Computed values

r²SCAN predicts that Ga [Pnnm, no. 58] has a formation energy of 0.10 eV per atom.
r²SCAN predicts that Mg2SnAs2Se [I-4m2, no. 119] has a bulk modulus of 52 GPa.
GGA-PBEsol gives Ta4NbRe3(111) [P4/mmm, no. 123] a surface energy of 3.43 J/m².
r2SCAN+rVV10 predicts that Ge4Te5 [P-3m1, no. 164] has a density of 6.31 g/cm³, an energy above competing phases of 27 meV/atom, a cohesive energy of 3.23 eV/atom and a states at Fermi level of 0.58 per eV per atom.
a model fitted to full electron-phonon transport (PBEsol, on bands fitted to HSE06's, with spin-orbit coupling) gives 6H-SiC [P6_3mc, no. 186] a best power factor with holes, as a mean over directions, by a model fitted to full matrix elements of 48 μW/(cm K²).
r2SCAN+U gives RbNaMo2O4 [P6_3/mmc, no. 194] a largest atomic moment of 1.78 μB, a magnetisation of 0.00 T and a lead of parallel spins over the best other order of -64 meV per magnetic atom.
r²SCAN predicts that pyrite-type FeF2 has a density of 4.67 g/cm³, an energy above competing phases of 33 meV/atom and a cohesive energy of 4.48 eV/atom. Experimentally, FeF2 (P42/mnm) has a cohesive energy of 4.29 eV per atom (heats of formation). Experimentally, FeF2 (rutile, P42/mnm) has a density of 4.28 g/cm³.
r²SCAN gives orthorhombic CaNbO3 a spin polarisation of the current, negative for the minority spin of 0.00 %, a lowest plasma frequency of any direction of 3.88 eV, a highest plasma frequency of any direction of 4.23 eV, a resistivity times mean free path of 14.9 10⁻¹⁶ Ω m², a resistivity times mean free path, along the best axis of 13.6 10⁻¹⁶ Ω m² and a resistivity times mean free path, along the worst axis of 15.7 10⁻¹⁶ Ω m².